Boltzmann equation in the hybrid HSE06 predicts that MgB2O4 (space group Pbcn) (temperature: 300) has a mean lattice thermal conductivity at 300 K by the Boltzmann equation in HSE06 of 6.74 W/(m K), a lattice thermal conductivity in HSE06 at 300 K in the worst direction of 3.74 W/(m K), a ratio of the lattice thermal conductivity in HSE06 at 300 K in the best direction to that in the worst of 3.27, a mean width of the phonons, as a share of their frequency, in HSE06 at 300 K of 2.2 % and a share of the lattice thermal conductivity that is tunnelling between modes at 300 K by the Boltzmann equation in HSE06 of 9.00 %. r2SCAN+rVV10 gives CsErCdTe3 (space group Cmcm) a formation energy of -1.28 eV per atom. Boltzmann equation in PET-MAD, on a structure that the potential relaxed and DFT didn't, with Mg's mass set to 50.9 gives MgSc2O4 (space group C2/m) (temperature: 300, mass of: Mg, mass: 50.9) a share of the lattice thermal conductivity that is tunnelling between modes at 300 K by the Boltzmann equation in a learned potential, with one element's mass changed of 3.79 %, a share of the heat-carrying phonons' scattering that is by four-phonon collisions at 300 K by the Boltzmann equation in a learned potential, with one element's mass changed of 5.1 %, a free path beyond which half of the heat is carried at 300 K by the Boltzmann equation in a learned potential, with one element's mass changed of 18.0 nm, a lattice thermal conductivity along a at 300 K by the Boltzmann equation in a learned potential, with one element's mass changed of 8.47 W/(m K), a lattice thermal conductivity along b at 300 K by the Boltzmann equation in a learned potential, with one element's mass changed of 12.64 W/(m K) and a lattice thermal conductivity along c at 300 K by the Boltzmann equation in a learned potential, with one element's mass changed of 11.96 W/(m K). HSEsol gives MgCdGe2P4 (space group I-4) a calculated band gap of 2.05 eV. r²SCAN gives the (1 3 0) surface plane of Rh2HfSi (space group Cmcm) a work function of 4.29 eV. r2SCAN+D4 gives GeCl (space group R-3m) a net magnetic moment of 0.00 μB per atom. Boltzmann equation in r2SCAN predicts that La2Sc2Ga2O (space group I4/mmm) has a share of the lattice thermal conductivity that is tunnelling between modes at 300 K by the Boltzmann equation in r2SCAN of 0.69 % and a mean width of the phonons, as a share of their frequency, at 300 K by the Boltzmann equation in r2SCAN of 0.93 %. r²SCAN predicts that LaPdHg (space group P-62m) has a net magnetic moment of 0.00 μB per atom. r2SCAN+rVV10 predicts that HgZn2S3 (space group Cc) has a net magnetic moment of 0.00 μB per atom. r²SCAN gives NbVB3 (space group Cmcm) a density of 6.38 g/cm³, an energy above competing phases of 11 meV/atom, a cohesive energy of 6.76 eV/atom and a states at Fermi level of 0.36 per eV per atom. Boltzmann equation in r2SCAN, with Cd's mass set to 65.4 gives Mg3CdO4 (space group Cm) (temperature: 300, mass of: Cd, mass: 65.4) a share of the lattice thermal conductivity that is tunnelling between modes at 300 K by the Boltzmann equation in r2SCAN, with one element's mass changed of 1.00 %, a share of the heat-carrying phonons' scattering that is by four-phonon collisions at 300 K by the Boltzmann equation in r2SCAN, with one element's mass changed of 7.0 %, a free path beyond which half of the heat is carried at 300 K by the Boltzmann equation in r2SCAN, with one element's mass changed of 30.3 nm, a lattice thermal conductivity along a at 300 K by the Boltzmann equation in r2SCAN, with one element's mass changed of 21.27 W/(m K), a lattice thermal conductivity along b at 300 K by the Boltzmann equation in r2SCAN, with one element's mass changed of 29.98 W/(m K) and a lattice thermal conductivity along c at 300 K by the Boltzmann equation in r2SCAN, with one element's mass changed of 20.23 W/(m K). As measured, SnO2 (P42/mnm) has a band gap of 3.6 eV (n-type). G0W0 from r2SCAN gives rutile SnO2 (gap: G0W0, wavelength: 589, thickness: 500) a calculated band gap by G0W0 to which the spectrum is moved of 3.31 eV. r²SCAN predicts that the (001) surface of La2FeRhSi2 (space group P-4m2) has a surface energy of 0.45 J/m². Meep, on r2SCAN+U with the gap of HSE06 predicts that CaV2O4 (space group P2_1/c) has a wire-grid extinction ratio at 365 nm of 3.1 dB and a wire-grid transmittance at 365 nm of 87 %. r²SCAN gives Ca3ZnSi2 (space group Pnma) a mean ε2 of the transitions between bands from 800 to 2500 nm of 12.0, a mean absorption of a small sphere in water from 700 to 1350 nm of 4.2 μm² per μm³ and a mean absorption of a small sphere in water from 400 to 700 nm of 17.1 μm² per μm³. HSE06+D3 gives BiSb (space group R3m) a net magnetic moment of 0.00 μB per atom. When MnCr2Se2S2 (spinel, Fd-3m) is measured, the saturation moment per atom is 0.369 μB (1.5 K, extrapolated to zero field, magnetization). r²SCAN gives MnCr2Se2S2 (space group F-43m) a largest atomic moment of 4.21 μB, a magnetisation of 0.50 T and a lead of parallel spins over the best other order of -8 meV per magnetic atom. r²SCAN predicts that stannite-type Cu2ZnSiSe4 has a net magnetic moment of 0.00 μB per atom. r²SCAN predicts that Y2MnFeO6 (space group P2_1/c) has a density of 5.71 g/cm³, an energy above competing phases of 14 meV/atom and a cohesive energy of 6.23 eV/atom. r²SCAN predicts that SrCo2Ga3 (space group Cmcm) has a formation energy of -0.33 eV per atom. r²SCAN predicts that Np2NiIr3 (space group R-3m) has a volume of 17.3 Å³ per atom. r²SCAN gives Ba3Ta2O8 (space group R-3m) a net magnetic moment of 0.00 μB per atom. r²SCAN predicts that CaHfPt2 (space group Fm-3m) has a formation energy of -0.92 eV per atom. r²SCAN predicts that Na3TlO2 (space group Pnma) has a shear modulus of 28 GPa and a Young's modulus of 69 GPa.